Computed values

crystal; symmetry; theory; remark; result
C3 Hf1 Ta2; I4/mmm, #139; LDA (VWN); -; near-Fermi-level density of states (DOS, window half-width ≈ 0.2 eV) 0.289 states/eV per atom
B2 NiMn; Pm3̄m, #221; DFT (PBEsol); -; "near-Fermi-level density of states (DOS, window half-width ≈ 0.2 eV) 0.749 states/eV per atom; mean Fermi velocity ⟨vF⟩ 3.576 10⁵ m/s; spin polarisation near the Fermi level -64.96 %; largest on-site spin moment 3.340 μ_B"
Pd1 Ta1 Zn1 Zr1; P4mm, #99; DFT (PBEsol); -; "near-Fermi-level density of states (DOS, window half-width ≈ 0.2 eV) 0.986 states/eV per atom; mean Fermi velocity ⟨vF⟩ 3.427 10⁵ m/s"
Al1 As1 B1 Sb1; Pmm2, #25; PBEsol+SOC; doubtful; near-Fermi-level density of states (DOS, window half-width ≈ 0.2 eV) 0.067 states/eV per atom